Simulation summary

## Zr6BeSb2 (P-62m)
r²SCAN results
decomposition energy (negative if stable): -62 meV atom⁻¹
DOS at the Fermi level: 0.42 per eV per atom

## K2Be3S4 (Ibam), ISPIN = 1
GGA-PBE results
mean atomic volume: 19 Å³/atom

## LiCaP (P4/nmm), gap: own, wavelength: 589, thickness: 500
r²SCAN results
calculated optical absorption edge minus bandgap: 0.04 eV
calculated Kane parameter Ep for the transition across the lowest direct bandgap: 4.37 eV
polarization anisotropy of the absorption onset: 0.57 eV
linear absorption coefficient at a wavelength of 589 nm: 4.52 per μm
theoretical maximum solar cell efficiency for a film 500 nm thick: 27.2 %
refractive index n (λ = 589 nm): 2.96

## NaAuSb (P63mc)
r2SCAN+rVV10 results
formation enthalpy: -0.3 eV/atom

## CNCl (Pmmn)
r²SCAN results
mass density: 1.62 g/cm3
decomposition energy (negative if stable): 453 meV atom⁻¹
atomization energy per atom: 4.22 eV/atom

## Al2Hf5S12 (P-3m1)
r2SCAN+rVV10 results
net magnetization: 0.0 μ_B/atom

## NdHfN2 (Fd-3m)
GGA-PBE results
bulk elastic modulus: 197 GPa

## Ruddlesden-Popper Ba2SnO4
G0W0@r2SCAN results
calculated Eg,dir − Eg (G0W0, no excitonic effects): 0.38 eV

## Cr4SiS8 (F-43m)
r²SCAN results
net magnetization: 0.0 μ_B/atom

## Na2VF4 (Pbam)
r2SCAN+U results
mean atomic volume: 12 Å³/atom

## FrCsTe (P-62m)
HSE results
calculated direct band gap: 2.10 eV

## YCu3BeS4 (Pc)
GGA-PBE results
mass density: 4.36 g/cm3
decomposition energy (negative if stable): 71 meV atom⁻¹
atomization energy per atom: 4.25 eV/atom

## TlGeTe3 (R-3)
r2SCAN+rVV10 results
net magnetization: 0.0 μ_B/atom

## Cs2Pd3Se5 (Cm)
HSEsol results
calculated VBM–CBM gap: 1.6 eV

## AcPtSb (P2_13)
r2SCAN+rVV10 results
bulk elastic modulus: 82 GPa

## Ac2SeS2 (P-3m1)
r2SCAN+D4 results
calculated VBM–CBM gap: 2.8 eV

## CsAuCl2 (P6_3/mmc)
HSEsol results
formation enthalpy: -1.2 eV/atom

## BaCaRh4P4 (P4/mmm)
r²SCAN results
mass density: 6.67 g/cm3
decomposition energy (negative if stable): 26 meV atom⁻¹
atomization energy per atom: 5.02 eV/atom
DOS at the Fermi level: 0.35 per eV per atom

## CsVO2F2 (Amm2)
r²SCAN results
net magnetization: 0.0 μ_B/atom

## PtI4 (I4_1/a)
HSE results
calculated VBM–CBM gap: 1.4 eV

## TlBrO3 (R3m)
r2SCAN+rVV10 results
formation enthalpy: -0.3 eV/atom
observed: TlBrO3 (phase not stated): formation enthalpy -32.6 kcal/mol (single crystal, 298 K)

## PrAcN2 (P63mc)
r²SCAN results
mean atomic volume: 23 Å³/atom

## SnTaO2F3 (P2_1/m), ISPIN = 1
r2SCAN+rVV10 results
mean atomic volume: 15 Å³/atom

## LiFe2OF5 (C2)
PBE+U results
mean atomic volume: 12 Å³/atom